{"formula": "PtLi2H4", "sg": "I4/mmm, tetragonal", "xc": "PET-MAD-S 1.6 (machine-learned potential)", "ΔHf [eV atom⁻¹]": -0.44}
{"formula": "ZnIn4P4Se", "sg": "R3m", "xc": "DFT-r2SCAN", "ΔHf [eV atom⁻¹]": -0.46}
{"formula": "NbTiGeC", "sg": "P-3m1, trigonal", "xc": "r²SCAN+rVV10", "ΔHf [eV atom⁻¹]": -0.78}
{"formula": "Bi2MgO6", "sg": "P-31m, trigonal", "xc": "DFT-r2SCAN", "ΔHf [eV atom⁻¹]": -1.28}
{"formula": "HfVSe2Te2", "sg": "P-6m2", "xc": "BEEF-vdW", "ΔHf [eV atom⁻¹]": -0.56}
{"formula": "Be5STe4", "sg": "Imm2, orthorhombic", "xc": "DFT-HSE06", "ΔHf [eV atom⁻¹]": -0.59}
{"formula": "NiIrCoAl", "sg": "Pmmm, orthorhombic", "xc": "DFT-r2SCAN", "remark": "doubtful", "ΔHf [eV atom⁻¹]": -0.36}
{"formula": "PtCoY2B", "sg": "P4/mmm, tetragonal", "xc": "BLYP", "ΔHf [eV atom⁻¹]": -0.66}
{"formula": "ZnTa2Ti3", "sg": "Cmmm, orthorhombic", "xc": "WC", "remark": "doubtful: it includes the strain energy of another functional's geometry", "ΔHf [eV atom⁻¹]": 0.00}
{"formula": "WAlN3", "sg": "P2_1/m, monoclinic", "xc": "DFT-HSE06", "remark": "doubtful: it includes the strain energy of another functional's geometry", "ΔHf [eV atom⁻¹]": -0.52}
{"formula": "Au2Ca2AsP", "sg": "P3m1, trigonal", "xc": "DFT-r2SCAN", "remark": "doubtful", "ΔHf [eV atom⁻¹]": -1.00}
{"formula": "Ti2Zr4O3", "sg": "C2/m, monoclinic", "xc": "SevenNet-0 (machine-learned potential)", "ΔHf [eV atom⁻¹]": -1.80}
{"formula": "Sn8Au2PdNi", "sg": "I4/mmm, tetragonal", "xc": "SevenNet-l3i5 (machine-learned potential)", "ΔHf [eV atom⁻¹]": -0.20}
{"formula": "SnPbSe2", "sg": "P4/mmm, tetragonal", "xc": "RPA@r²SCAN", "ΔHf [eV atom⁻¹]": -0.52}
{"formula": "BiAgSr", "sg": "I4_1md, tetragonal", "xc": "DFT-HSE06", "ΔHf [eV atom⁻¹]": -0.63}
{"formula": "NiPt2Sc", "sg": "P4/mmm, tetragonal", "xc": "DFT-r2SCAN", "ΔHf [eV atom⁻¹]": -0.95}
{"formula": "La3O4Br", "sg": "P4/mmm, tetragonal", "xc": "DFT-PBEsol", "ΔHf [eV atom⁻¹]": -3.31}
{"formula": "Cu2Ta", "sg": "I4/mmm, tetragonal", "xc": "SevenNet-0 (machine-learned potential)", "remark": "doubtful: it relaxed to a cell whose proportions differ from the given one's by over 8%", "ΔHf [eV atom⁻¹]": 0.14}
{"formula": "MgCuRhSc", "sg": "F-43m, cubic", "xc": "DFT (LDA)", "ΔHf [eV atom⁻¹]": -0.49}
{"formula": "AlHfZrC", "sg": "P-3m1, trigonal", "xc": "MACE-MPA-0 (machine-learned potential)", "ΔHf [eV atom⁻¹]": -0.72}
{"formula": "NiSbTe", "sg": "Pmn21", "xc": "N12", "ΔHf [eV atom⁻¹]": -0.28}
{"formula": "AlIn2NP2", "sg": "I-4m2, tetragonal", "xc": "DFT-HSE06", "ΔHf [eV atom⁻¹]": -0.23}
{"formula": "SrCaMgPSb", "sg": "Cmc21", "xc": "DFT (LDA)", "remark": "doubtful: it includes the strain energy of another functional's geometry", "ΔHf [eV atom⁻¹]": -1.09}
{"formula": "In2WTi3", "sg": "P4/mmm, tetragonal", "xc": "DFT-r2SCAN", "ΔHf [eV atom⁻¹]": -0.22}
{"formula": "V2YLaO8", "sg": "I-4m2, tetragonal", "xc": "DFT-PBEsol", "ΔHf [eV atom⁻¹]": -3.10}
{"formula": "TiAu2Cd", "sg": "Fm-3m", "xc": "DFT-PBEsol", "ΔHf [eV atom⁻¹]": -0.35}
{"formula": "GaAlIn2S4", "sg": "P1, triclinic", "xc": "BEEF-vdW", "ΔHf [eV atom⁻¹]": -0.77}
{"formula": "KBC", "sg": "P-6m2, hexagonal", "xc": "PBEsol+D3(BJ)", "ΔHf [eV atom⁻¹]": 0.11}
{"formula": "ZrW2O8", "sg": "C2/m", "xc": "DFT (LDA)", "remark": "doubtful: it includes the strain energy of another functional's geometry", "ΔHf [eV atom⁻¹]": -2.70}
{"formula": "Ag5Ca", "sg": "F-43m, cubic", "xc": "DFT-r2SCAN", "ΔHf [eV atom⁻¹]": -0.15}
{"formula": "BeNaAs", "sg": "P-6m2, hexagonal", "xc": "DFT-PBEsol", "ΔHf [eV atom⁻¹]": -0.36}
{"formula": "InCdTlI5Br", "sg": "P1, triclinic", "xc": "DFT-PBEsol", "ΔHf [eV atom⁻¹]": -0.76}